DFT results

La<sub>10</sub>Co<sub>2</sub>InSn (No. 139) by WC (remark: doubtful: it includes the strain energy of another functional's geometry) => mixing enthalpy with respect to P4/mmm La<sub>5</sub>CoSn and P4/mmm La<sub>5</sub>CoIn -0.995 meV per atom